Compound & Functional & Result \\
\hline
In (101) coating on ZrSiO$_4$ (101) (zircon structure) & r2SCAN+rVV10 & interface spacing 2.45 Å \\
rutile-type RuO$_2$ (100)/monoclinic As$_2$Se$_3$ (010) junction & r2SCAN+rVV10 & minimum atom–atom distance between film and substrate 1.79 Å; interface dipole 0.59 eV \\